Formula; Space group; System; Method; Result; lab value
Hf3MoAs6; Pmc21; -; r2SCAN+rVV10; "mass density 9.77 g/cc; energy above the convex hull of competing phases 63 meV atom⁻¹; cohesive energy Ec 5.21 eV/atom; DOS(EF) 0.25 per eV per atom"; -
monoclinic ordered Sn0.5Ge0.5; C2/m, monoclinic; -; r2SCAN; "mass density 5.53 g/cc; energy above the convex hull of competing phases 35 meV atom⁻¹; cohesive energy Ec 3.54 eV/atom; DOS(EF) 0.01 per eV per atom"; -
cubic Cr8Sc8HgF48; F-43m, cubic; -; r2SCAN+U; "mass density 3.24 g/cc; energy above the convex hull of competing phases 33 meV atom⁻¹"; -
tetragonal gallium selenide (GaSe); P4_2/ncm, tetragonal; -; r2SCAN+rVV10; "mass density 5.37 g/cc; energy above the convex hull of competing phases 147 meV atom⁻¹; cohesive energy Ec 3.39 eV/atom"; GaSe (phase not stated): density 5.03 g/cm³ (298 K)
cubic RhCaAs; P2_13, cubic; -; r2SCAN+rVV10; "mass density 5.68 g/cc; energy above the convex hull of competing phases 73 meV atom⁻¹; cohesive energy Ec 4.63 eV/atom; DOS(EF) 0.22 per eV per atom"; -
orthorhombic Ni2TaTe2; Pnma, orthorhombic; -; r2SCAN+rVV10; "mass density 9.30 g/cc; energy above the convex hull of competing phases 3 meV atom⁻¹; cohesive energy Ec 5.02 eV/atom; DOS(EF) 0.46 per eV per atom"; -
triclinic FeCoMg2LiS5; P1, triclinic; -; r2SCAN; "mass density 2.66 g/cc; energy above the convex hull of competing phases 60 meV atom⁻¹; cohesive energy Ec 4.01 eV/atom"; -
Cu2ZrRuO6; P1; -; r2SCAN; "mass density 6.21 g/cc; energy above the convex hull of competing phases 120 meV atom⁻¹; cohesive energy Ec 5.35 eV/atom"; -
monoclinic InScZnSe4; P2_1/m, monoclinic; -; r2SCAN+rVV10; mass density 4.98 g/cc; -
hexagonal silicon pyrophosphate (SiP2O7); P6_3/m, hexagonal; -; r2SCAN; "mass density 2.89 g/cc; energy above the convex hull of competing phases 6 meV atom⁻¹; cohesive energy Ec 5.63 eV/atom"; SiP2O7 (AIII, monoclinic, P21/c): density 3.046 g/cm³ (single crystal, X-ray density, X-ray diffraction)
orthorhombic CdKAs; Pnma, orthorhombic; -; r2SCAN; "mass density 4.85 g/cc; energy above the convex hull of competing phases 20 meV atom⁻¹; cohesive energy Ec 2.14 eV/atom"; -
tetragonal BaLi4Te3; P4/mmm, tetragonal; -; r2SCAN+rVV10; "mass density 4.35 g/cc; cohesive energy Ec 3.42 eV/atom"; -
CaFeIn; Imma; -; r2SCAN; "mass density 5.02 g/cc; energy above the convex hull of competing phases 53 meV atom⁻¹; cohesive energy Ec 3.39 eV/atom; DOS(EF) 0.53 per eV per atom"; -
Cu2ReCl6; P-31c; -; r2SCAN+rVV10; "mass density 4.48 g/cc; energy above the convex hull of competing phases 34 meV atom⁻¹; cohesive energy Ec 3.47 eV/atom"; -
LuCuTe2; R-3m; -; r2SCAN+rVV10; "mass density 8.08 g/cc; energy above the convex hull of competing phases 192 meV atom⁻¹; cohesive energy Ec 4.23 eV/atom"; -
trigonal SnIrCo2; P-3, trigonal; -; r2SCAN; "mass density 11.63 g/cc; energy above the convex hull of competing phases 208 meV atom⁻¹; cohesive energy Ec 4.88 eV/atom; DOS(EF) 0.63 per eV per atom"; -
orthorhombic GaMnSi; Fdd2, orthorhombic; no spin; r2SCAN; "mass density 6.99 g/cc; cohesive energy Ec 3.61 eV/atom"; -
tetragonal cobalt(III) oxide (Co2O3); I-4m2, tetragonal; -; r2SCAN+U+rVV10; "mass density 4.78 g/cc; energy above the convex hull of competing phases 318 meV atom⁻¹"; Co2O3 (phase not stated): density 5.18 g/cm³ (288 to 298 K)
hexagonal MgAg4CaO4; P6_3/mmc, hexagonal; -; r2SCAN; "mass density 7.04 g/cc; energy above the convex hull of competing phases 151 meV atom⁻¹; cohesive energy Ec 3.85 eV/atom; DOS(EF) 0.51 per eV per atom"; -
orthorhombic IrPt2CoTe6; Pmn2_1, orthorhombic; -; r2SCAN+rVV10; "mass density 10.26 g/cc; energy above the convex hull of competing phases 84 meV atom⁻¹; cohesive energy Ec 4.28 eV/atom; DOS(EF) 0.32 per eV per atom"; -
Ba2MnAlN3; P-1; -; r2SCAN; "mass density 5.20 g/cc; cohesive energy Ec 4.45 eV/atom"; -
tetragonal AgCu5P2; P4/nmm, tetragonal; -; r2SCAN+rVV10; "mass density 7.48 g/cc; energy above the convex hull of competing phases 24 meV atom⁻¹; cohesive energy Ec 3.93 eV/atom; DOS(EF) 0.36 per eV per atom"; -
orthorhombic SnMnBi2S6; Pmn2_1, orthorhombic; -; r2SCAN+rVV10; "mass density 5.67 g/cc; energy above the convex hull of competing phases 22 meV atom⁻¹; cohesive energy Ec 3.63 eV/atom"; -
tetragonal HgLiO; I4/mmm, tetragonal; -; r2SCAN; "mass density 7.27 g/cc; energy above the convex hull of competing phases 32 meV atom⁻¹; cohesive energy Ec 2.83 eV/atom"; -
triclinic MoGa2Se6; P1, triclinic; -; r2SCAN+rVV10; "mass density 5.36 g/cc; energy above the convex hull of competing phases 52 meV atom⁻¹; cohesive energy Ec 3.73 eV/atom"; -
triclinic WSnO5; P-1, triclinic; -; r2SCAN+rVV10; "mass density 7.50 g/cc; energy above the convex hull of competing phases 24 meV atom⁻¹; cohesive energy Ec 5.88 eV/atom"; -
Ga6Se; P4/mmm; -; r2SCAN; "mass density 5.78 g/cc; energy above the convex hull of competing phases 321 meV atom⁻¹; cohesive energy Ec 2.67 eV/atom; DOS(EF) 0.37 per eV per atom"; -
orthorhombic GaSi5; Imm2, orthorhombic; -; r2SCAN; "mass density 2.81 g/cc; energy above the convex hull of competing phases 103 meV atom⁻¹; cohesive energy Ec 4.26 eV/atom; DOS(EF) 0.23 per eV per atom"; -
monoclinic FeBSe3; C2/m, monoclinic; -; r2SCAN+rVV10; "mass density 5.49 g/cc; energy above the convex hull of competing phases 63 meV atom⁻¹; cohesive energy Ec 4.10 eV/atom; DOS(EF) 0.09 per eV per atom"; -
Y2RuO5; C2/m; -; r2SCAN; "mass density 5.64 g/cc; energy above the convex hull of competing phases 29 meV atom⁻¹; cohesive energy Ec 6.47 eV/atom"; -
TaSiO4; P3; -; r2SCAN; "mass density 5.38 g/cc; energy above the convex hull of competing phases 63 meV atom⁻¹"; -
tetragonal Ir2Si3; P-4c2, tetragonal; -; r2SCAN; "mass density 10.82 g/cc; energy above the convex hull of competing phases 325 meV atom⁻¹; cohesive energy Ec 6.01 eV/atom; DOS(EF) 0.45 per eV per atom"; -